When CrO$_6$Pb$_3$ (Cmc2$_1$, No. 36) is calculated with DFT-r2SCAN, the volume per atom is 17 Å³ per atom.